tetragonal PdIrY₂C [P4/mmm], Y-site Lu, 1 in 12 | vdW-DF-cx | electronic density of states near the Fermi level (within about 0.4 eV) 0.411 states/eV per atom
tetragonal Pd₄ScAs₂ [P4₂/mnm], As-site Pb, 1 in 8 | r²SCAN | electronic density of states near the Fermi level (within about 0.4 eV) 0.546 states/eV per atom
tetragonal La₅SiTe₄ [I4/m] | r²SCAN | electronic density of states near the Fermi level (within about 0.4 eV) 0.541 states/eV per atom
tetragonal Pd₄La₂Ge₃As [P4mm], neutral antisite As on the Ge sublattice (site 3 of 3), 30-atom cell | HSE | electronic density of states near the Fermi level (within about 0.4 eV) 0.358 states/eV per atom
hexagonal GaZr₃N₂ [P6₃/mmc], N-site C, 1 in 12 | HSE | electronic density of states near the Fermi level (within about 0.4 eV) 0.366 states/eV per atom
orthorhombic Ag₂CuAu₉ [Cmmm] | HSE | electronic density of states near the Fermi level (within about 0.4 eV) 0.226 states/eV per atom | energy of mixing ΔE_mix (reference states: Au₃Cu and Au₃Ag, both in space group P4/mmm) 12.58 meV atom⁻¹
monoclinic GeSi₃C₃Sn [Pm] | r²SCAN | electronic density of states near the Fermi level (within about 0.4 eV) 0.070 states/eV per atom
trigonal MoTaSSe₃ [P3m1], neutral Ta interstitial, 48-atom cell | LAK | electronic density of states near the Fermi level (within about 0.4 eV) 0.316 states/eV per atom
rhombohedral WNb₂TaS₈ [R3m], S-site Br (site 5 of 8), 1 in 24 | optB88-vdW | electronic density of states near the Fermi level (within about 0.4 eV) 0.513 states/eV per atom
tetragonal SnPt₆Ti [P4/mmm], neutral antisite Ti on the Sn sublattice, 32-atom cell | r²SCAN | electronic density of states near the Fermi level (within about 0.4 eV) 0.445 states/eV per atom
orthorhombic Sn₆IrCu₂Rh₃Ba₃ [F222] | r²SCAN+SOC | electronic density of states near the Fermi level (within about 0.4 eV) 0.571 states/eV per atom
tetragonal IrLaSiN [P4/nmm] | GGA-PBEsol | electronic density of states near the Fermi level (within about 0.4 eV) 0.342 states/eV per atom
monoclinic GaB₅P₆ [Cm], neutral antisite B on the P sublattice (site 2 of 6), 24-atom cell | GGA-PBEsol | electronic density of states near the Fermi level (within about 0.4 eV) 0.116 states/eV per atom
cubic Ni₄Sr₃Ge₄ [I4̄3m], neutral antisite Ge on the Ni sublattice, 33-atom cell | r²SCAN+rVV10 | electronic density of states near the Fermi level (within about 0.4 eV) 0.538 states/eV per atom
hexagonal Sn₂RhIrMg₄ [P6̄m2], Rh-site Ni, 1 in 4 | HSE | electronic density of states near the Fermi level (within about 0.4 eV) 0.261 states/eV per atom
rhombohedral Mg₈SrBa₃ [R3m], neutral Mg interstitial, 48-atom cell | r²SCAN | electronic density of states near the Fermi level (within about 0.4 eV) 0.789 states/eV per atom